Simulation summary

an O vacancy with added N near the interface of amorphous HfO2 on amorphous In2O3 (2.4 Å into the amorphous In2O3 from interface 1) was studied in hybrid DFT (HSE06) (remark: one site in one model; the glass itself may hold the carrier; includes a wider rearrangement of the stack; this method missed its lab check), where its ε(+5/+4) − E_VBM, a-In2O3 equals 1.78 eV.